Simulation summary

r2SCAN ΔSCF on r2SCAN+rVV10 geometries predicts that an O atom (in Cl2MoO2; bonded to Mo) of reacted MoO2Cl2 (split into ClMoO2 (on Ga and N) and Cl (on Ga)) on bare GaN(10-10) surface (surface coverage 1.01 nm⁻²) (remark: not checked against measurements; other products may be lower; less sure, as electrons probably drifted into a level that the hole pulls down) has an O 1s binding energy shift relative to O bonded to Mo in gas-phase MoO2Cl2 of -2.35 eV and a final-state term of ΔBE(O 1s) vs. gas-phase MoO2Cl2 (reference O bonded to Mo) of -1.91 eV.

r2SCAN ΔSCF on HSE06 geometries gives an O atom (bonded to 3 Al at 1.77 to 1.97 Å; 4.0 Å into the amorphous Al2O3 from the interface) in a stack of a-Al2O3/a-InGaZnO4 stack (remark: atoms' shifts narrowly missed their lab check; one small model of the interface; the band offset between the layers probably has the wrong sign) an O 1s binding energy shift relative to the average inside the amorphous InGaZnO4 of 1.09 eV.

HSE06 ΔSCF on r2SCAN geometries predicts that Ge on Si's site next to interstitial H in alpha-quartz SiO2 (P3221) (charge +1, atom: O with 1 H at 1.00 Å, 1 Si at 1.73 Å and 1 Ge at 1.89 Å, 1.0 Å from the defect) (remark: such values missed their lab check) has a change in oxygen 1s binding energy from its perfect-crystal value of 3.51 eV.

PBEsol ΔSCF on HSE06 geometries predicts that an O atom (bonded to 3 Hf at 2.09 to 2.12 Å; 3.2 Å from the defect's centre; 2.4 Å into the amorphous HfO2 from the interface) at a Si dangling bond (backed by three Si) with added Cl (charge 0; 0.3 Å into the amorphous HfO2 from the interface) in a stack of HfO2 layer on the (001) surface of silicon (remark: atoms' shifts narrowly missed their lab check; one small model of the interface) has a ΔBE(O 1s) vs. the interior mean of defect-free amorphous HfO2 of -0.17 eV, an initial-state contribution to the O 1s core-level shift relative to the mean line position inside defect-free amorphous HfO2 of -0.06 eV and a final-state term in ΔEB(O 1s), taking the interior mean of the defect-free amorphous HfO2 as zero of -0.11 eV.

r2SCAN ΔSCF predicts that Y on Zn's site in wurtzite ZnO (P63mc) (charge +1, atom: O with 3 Zn at 2.00 Å and 1 Y at 2.15 Å, 2.2 Å from the defect) (remark: such values missed their lab check) has a change in oxygen 1s binding energy from its perfect-crystal value of 0.55 eV, an initial-state contribution to the O 1s core-level shift relative to the perfect crystal of 0.50 eV and a final-state contribution to the O 1s core-level shift relative to the perfect crystal of 0.05 eV.

r2SCAN ΔSCF on r2SCAN+rVV10 geometries gives an O atom (bonded to S, and to Ru of the surface) of intact adsorbed MeSO3H on Ru(0001) slab with an ordered (2×2) overlayer of O adatoms in threefold hcp positions (¼ monolayer) (surface coverage 0.99 nm⁻²) (remark: not checked against measurements; at best metastable, as a reacted form is lower) a core-level O 1s binding-energy shift (relative to O bonded to S in gaseous MeSO3H, after adding the adsorbate-free surface's work function) of -1.17 eV, an initial-state part of the O 1s shift (relative to O bonded to S in gaseous MeSO3H, after adding the adsorbate-free surface's work function) of 1.36 eV and a final-state (screening) part of the O 1s shift (relative to O bonded to S in gaseous MeSO3H, after adding the adsorbate-free surface's work function) of -2.53 eV.

PBEsol ΔSCF on HSE06 geometries predicts that an O atom (bonded to 1 Si at 1.73 Å and 2 Al at 1.83 to 1.85 Å; 4.2 Å from the defect's centre; 1.3 Å into the amorphous Al2O3 from the interface) at an O vacancy with added H (charge -1; 1.2 Å into the amorphous Al2O3 from the interface) in a stack of a-Al2O3/a-SiO2 stack (remark: atoms' shifts narrowly missed their lab check; one small model of the interface; atoms move off their sites) has a ΔBE(O 1s) vs. the interior mean of defect-free amorphous Al2O3 of -0.44 eV, an initial-state contribution to the O 1s core-level shift relative to the mean line position inside defect-free amorphous Al2O3 of -0.40 eV and a final-state term in ΔEB(O 1s), taking the interior mean of the defect-free amorphous Al2O3 as zero of -0.04 eV.

LAK ΔSCF on r2SCAN geometries gives an O atom (neighbours In at 2.06 Å (which has 5 O), In at 2.12 Å (5 O), In at 2.20 Å (6 O); 2.49 Å from the defect) at interstitial H (charge -1; as H on metal; nearest metals Zn at 1.7 Å, In at 1.8 Å, In at 2.8 Å, Ga at 3.3 Å and Zn at 3.5 Å) in a-InGaZnO4 (cooling rate 3 K/ps) (remark: not checked against measurements; a learned potential made the glass; usually not the lowest form at this charge; without the cell's charged background, about 0.2 eV higher per unit of positive charge) an O 1s XPS binding energy shift vs. the mean over O atoms in the defect-free film of -0.19 eV.

r2SCAN ΔSCF gives an O atom (neighbours Ga at 1.81 Å (which has 4 O), In at 2.11 Å (5 O), In at 2.16 Å (5 O); 2.63 Å from the defect) at interstitial H (charge -1; as H on metal; nearest metals In at 1.8 Å, In at 2.0 Å, In at 3.0 Å, Ga at 3.0 Å and Zn at 3.2 Å) in amorphous InGaZnO_x (In/Ga/Zn molar ratio 2/1/2) (remark: not checked against measurements; a learned potential made the glass; usually not the lowest form at this charge; without the cell's charged background, about 0.2 eV higher per unit of positive charge) an O 1s XPS binding energy shift vs. the mean over O atoms in the defect-free film of -0.11 eV.

RPBE ΔSCF on r2SCAN+rVV10 geometries gives an O atom (bonded to H and S) of intact adsorbed MeSO3H on adsorbate-free Cu(111) (surface coverage 1.14 nm⁻²) (remark: not checked against measurements) a core-level O 1s binding-energy shift (relative to O bonded to H and S in gaseous MeSO3H, after adding the adsorbate-free surface's work function) of -2.34 eV.

LAK ΔSCF on r2SCAN geometries gives an O atom (neighbours Ga at 1.89 Å (which has 4 O), In at 2.12 Å (5 O), In at 2.35 Å (7 O), In at 2.48 Å (6 O); 2.51 Å from the defect) at interstitial H (charge -1; as H on metal; nearest metals In at 1.8 Å, In at 1.9 Å, Ga at 2.8 Å, Ga at 3.2 Å and In at 3.5 Å) in non-crystalline In-Ga oxide of metal composition In:Ga = 3:1 (remark: not checked against measurements; a learned potential made the glass; usually not the lowest form at this charge; without the cell's charged background, about 0.2 eV higher per unit of positive charge) an O 1s XPS binding energy shift vs. the mean over O atoms in the defect-free film of -0.15 eV.

r2SCAN ΔSCF predicts that an O atom (bonded to 1 H at 0.97 Å, 1 Ti at 2.06 Å and 1 Zr at 2.12 Å; bonded to the added H; 1.9 Å into the monoclinic ZrO2(010) from the electrode's outer plane) at interstitial H (2.0 Å into the monoclinic ZrO2(010) from the electrode's outer plane) in a stack of TiN(001)/m-ZrO2(010)/TiN(001) (+5.5 O/nm²) (remark: atoms' shifts narrowly missed their lab check; one small model of the interface) has a ΔBE (O 1s, same atom, with defect minus without) of 1.93 eV.

PBEsol ΔSCF on r2SCAN+rVV10 geometries gives an O atom (bonded to C; one of 5 alike) of intact adsorbed Mo(CO)6 on surface-hydroxylated m-ZrO2(-111) (4.5 OH_br/nm²) (surface coverage 0.75 nm⁻²) (remark: not checked against measurements) a core-level O 1s binding-energy shift (relative to O bonded to C in gaseous hexacarbonylmolybdenum) of -0.63 eV.

r2SCAN ΔSCF on HSE06 geometries gives an O atom (bonded to 5 Hf at 2.14 to 2.74 Å; 3.2 Å into the amorphous HfO2 from the interface at the N face (000-1) of GaN) in a stack of HfO2 on GaN(0001) (remark: atoms' shifts narrowly missed their lab check; one small model of the interface) an O 1s binding energy shift relative to the average inside the amorphous HfO2 of -0.24 eV.

HSE06 ΔSCF predicts that an O atom (bonded to 2 Si at 1.61 to 1.67 Å with an angle of 118°; 1.7 Å from the defect's centre; 3.0 Å into the amorphous SiO2 from the interface at the Si face (0001) of 4H-SiC) at a Si dangling bond (backed by three O) (charge 0; spin moment 1 μB; 4.6 Å into the amorphous SiO2 from the interface at the Si face (0001) of 4H-SiC) in a stack of SiO2 on the polar faces of 4H-SiC (remark: atoms' shifts narrowly missed their lab check; one small model of the interface; the mean of any spin-split line) has a ΔBE (O 1s, same atom, with defect minus without) of -0.11 eV.

HSE06 ΔSCF on r2SCAN geometries gives a defect pair of gallium replacing aluminum and an oxygen interstitial in alpha-aluminum(III) oxide (R-3c) (charge 0, atom: O with 1 O at 1.46 Å and 2 Al at 1.84 to 1.91 Å, part of the defect) (remark: such values missed their lab check) a change in oxygen 1s binding energy from its perfect-crystal value of 1.55 eV.

HSE06 ΔSCF gives an O atom (bonded to 1 H at 0.96 Å, 1 Ga at 1.95 Å and 1 Zn at 2.06 Å; bonded to the added H; 1.6 Å into the amorphous InGa3Zn2O8 from the interface) at an O vacancy with added 2 H (charge +2; 0.9 Å into the amorphous InGa3Zn2O8 from the interface) in a stack of a-Al2O3/a-InGa3Zn2O8 stack (remark: atoms' shifts narrowly missed their lab check; one small model of the interface; includes a wider rearrangement of the stack) a ΔBE (O 1s, same atom, with defect minus without) of 1.99 eV.

LAK ΔSCF on r2SCAN geometries gives an O atom (neighbours In at 2.17 Å (which has 6 O), In at 2.20 Å (6 O), In at 2.35 Å (6 O), In at 2.36 Å (5 O); 3.47 Å from the defect) at an O vacancy holding one H (charge -1; as H on metal; the missing O was bonded to 4 In; nearest metals In at 1.8 Å, In at 2.0 Å, In at 2.6 Å, In at 2.8 Å and In at 3.4 Å) in amorphous In-Ga-Zn oxide (In:Ga:Zn = 4:1:1) (remark: not checked against measurements; a learned potential made the glass; it may ionize in a larger cell; metals trap two of the electrons, and in HSE06 such forms are almost never as stable as charge +1; without the cell's charged background, about 0.2 eV higher per unit of positive charge) an O 1s XPS binding energy shift vs. the mean over O atoms in the defect-free film of -0.36 eV.

r2SCAN ΔSCF predicts that an O atom (neighbours Zn at 1.93 Å (which has 3 O), In at 2.03 Å (5 O), In at 2.06 Å (5 O); 2.8 Å from the defect) at interstitial H (charge -1; as H on metal; nearest metals Zn at 1.6 Å, Zn at 1.7 Å, Ga at 3.1 Å, In at 3.3 Å and In at 3.3 Å) in amorphous InGaZnO_x (In/Ga/Zn molar ratio 3/1/2) (remark: not checked against measurements; a learned potential made the glass; usually not the lowest form at this charge; without the cell's charged background, about 0.2 eV higher per unit of positive charge) has an O 1s XPS binding energy shift vs. the mean over O atoms in the defect-free film of -0.40 eV.

r2SCAN ΔSCF on HSE06 geometries predicts that an O atom (bonded to 3 Si at 1.72 to 1.81 Å; 4.6 Å from the defect's centre; 3.0 Å into the amorphous SiO2 from the interface at the Ga face (0001) of GaN) at an O vacancy (charge +2; 1.2 Å into the amorphous SiO2 from the interface at the Ga face (0001) of GaN) in a stack of SiO2 on the polar faces of GaN (remark: atoms' shifts narrowly missed their lab check; one small model of the interface; atoms move off their sites) has a ΔBE (O 1s, same atom, with defect minus without) of 2.78 eV.

HSE06 ΔSCF on r2SCAN geometries predicts that an O atom (neighbours In at 2.06 Å (which has 5 O), In at 2.26 Å (6 O), In at 2.33 Å (6 O), In at 2.37 Å (6 O)) in a-In2O3 (defect-free quenched configuration #3) (remark: not checked against measurements; a learned potential made the glass) has an O 1s XPS binding energy shift vs. the mean over O atoms in the defect-free film of -0.02 eV.

HSE06 ΔSCF gives an O atom (bonded to 1 H at 0.96 Å and 1 Si at 1.61 Å with an angle of 124°; 3.3 Å into the amorphous SiO2 from the interface) in a stack of Si(001)–SiO2 interface model 2 (remark: atoms' shifts narrowly missed their lab check; one small model of the interface) an O 1s binding energy shift relative to the average inside the amorphous SiO2 of -0.13 eV.

HSE06 ΔSCF predicts that an O atom (bonded to 3 Hf at 2.13 to 2.20 Å and 1 In at 2.27 Å; 2.3 Å into the amorphous HfO2 from the interface) in a stack of HfO2 on In-terminated InP(001) (remark: atoms' shifts narrowly missed their lab check; one small model of the interface) has an O 1s binding energy shift relative to the average inside the amorphous HfO2 of -0.31 eV.

HSE06 ΔSCF on r2SCAN geometries gives an O atom (neighbours Zn at 1.96 Å (which has 4 O), Ga at 2.02 Å (3 O), Zn at 2.06 Å (4 O), In at 2.09 Å (6 O); 3.17 Å from the defect) at an O vacancy holding one H (charge -1; as H on metal; the missing O was bonded to 1 In, 1 Ga and 1 Zn; nearest metals Ga at 1.4 Å, In at 1.8 Å, Zn at 2.2 Å, In at 3.2 Å and Zn at 3.3 Å) in amorphous InGaZnO_x (In/Ga/Zn molar ratio 4/2/3) (remark: not checked against measurements; a learned potential made the glass; it may ionize in a larger cell; metals trap two of the electrons, and in HSE06 such forms are almost never as stable as charge +1; without the cell's charged background, about 0.2 eV higher per unit of positive charge) an O 1s XPS binding energy shift vs. the mean over O atoms in the defect-free film of -0.17 eV.

PBEsol ΔSCF on r2SCAN geometries predicts that a hafnium vacancy defect in hafnium(IV) silicate (I4_1/amd) (charge 0, atom: O with 1 O at 1.49 Å and 1 Si at 1.70 Å, 1.9 Å from the defect) (remark: such values missed their lab check; less sure, as charge may have moved towards the hole) has a change in oxygen 1s binding energy from its perfect-crystal value of 1.64 eV.

PBEsol ΔSCF on r2SCAN+rVV10 geometries gives an O atom (bonded to C, and to Hf of the surface) of intact adsorbed acetic acid on clean monoclinic HfO2(001) surface (surface coverage 0.95 nm⁻²) (remark: not checked against measurements; the surface is metastable, as it has a lower form; at best metastable, as a reacted form is lower; a bond of the surface opens) an O 1s binding energy shift relative to O bonded to C in gas-phase AcOH of -0.91 eV.

HSE06 ΔSCF on r2SCAN geometries gives an O atom (neighbours Zn at 1.97 Å (which has 4 O), In at 2.11 Å (4 O), In at 2.17 Å (6 O); 2.33 Å from the defect) at an O vacancy (charge +2; the missing O was bonded to 3 In and 1 Zn; nearest metals In at 2.1 Å, In at 2.2 Å, Zn at 2.3 Å, In at 2.7 Å and Zn at 3.2 Å) in non-crystalline In-Zn oxide of metal composition In:Zn = 2:1 (remark: not checked against measurements; a learned potential made the glass; includes a lasting rearrangement of the glass; without the cell's charged background, about 0.2 eV higher per unit of positive charge) an O 1s XPS binding energy shift vs. the mean over O atoms in the defect-free film of 0.14 eV.

r2SCAN ΔSCF on HSE06 geometries gives an O atom (bonded to 3 Ga at 1.83 to 1.95 Å; 6.0 Å into the β-Ga2O3 from the interface) in a stack of amorphous Al2O3 film on a β-Ga2O3(-201) substrate (remark: atoms' shifts narrowly missed their lab check; one small model of the interface; the glass has partly ordered) an O 1s BE shift vs. the mean BE inside β-Ga2O3 of -0.11 eV.

r2SCAN ΔSCF on r2SCAN+rVV10 geometries gives an O atom (in C5H8O2; bonded to C, and to Si of the surface; accepting an H bond from O) of reacted acetylacetone (enol) (inserted into a surface Si-Si bond) on NH2/H-terminated Si(100)-(2×1) (one of each per dimer, all NH2 on the same side of the dimer row) (surface coverage 0.85 nm⁻²) (remark: not checked against measurements; other products may be lower) an O 1s core-electron binding energy (CEBE) shift referenced to O attached to C in an isolated Hacac molecule of -1.31 eV, an initial-state part of the O 1s shift (relative to O bonded to C in gaseous Hacac) of 0.55 eV and a final-state (screening) part of the O 1s shift (relative to O bonded to C in gaseous Hacac) of -1.86 eV.

PBEsol ΔSCF on HSE06 geometries predicts that an O atom (bonded to 1 Si at 1.61 Å and 1 In at 2.00 Å with an angle of 132°; 1.8 Å from the defect's centre; 0.9 Å into the amorphous SiO2 from the interface) at an O vacancy with added 2 H (charge +2; 1.0 Å into the amorphous SiO2 from the interface) in a stack of amorphous SiO2 on amorphous InGaZnO4 (remark: atoms' shifts narrowly missed their lab check; one small model of the interface; includes a wider rearrangement of the stack) has a ΔBE (O 1s, same atom, with defect minus without) of 1.54 eV, an initial-state component of the O 1s CLS vs. the same atom in the defect-free cell of 1.68 eV and a ΔEB^final(O 1s), screening term only, vs. the same atom without the defect of -0.14 eV.

HSE06 ΔSCF on r2SCAN geometries predicts that the O atom (of those within 4 Å) whose 1s level changes most at an O vacancy holding one H (charge +1) in amorphous InGaZnO_x (In/Ga/Zn molar ratio 5/1/6) (remark: not checked against measurements; a learned potential made the glass; without the cell's charged background, about 0.2 eV higher per unit of positive charge; some sites include a lasting rearrangement of the glass) has a ΔEB(O 1s) relative to the O average in the defect-free film (mean of 12 sites) of 0.12 eV, a lowest of 12 site-resolved oxygen 1s binding-energy shifts, with the oxygen mean in the defect-free film taken as zero of -0.68 eV and an O 1s core-level shift (CLS) from the mean O 1s BE of the defect-free film, maximum across 12 sites of 0.84 eV.

LAK ΔSCF on r2SCAN geometries gives an O atom (neighbours Ga at 1.83 Å (which has 4 O), Zn at 1.94 Å (4 O), In at 2.18 Å (5 O)) in amorphous InGaZnO_x (In/Ga/Zn molar ratio 1/3/6) (defect-free quenched configuration #3) (remark: not checked against measurements; a learned potential made the glass) an O 1s XPS binding energy shift vs. the mean over O atoms in the defect-free film of -0.12 eV.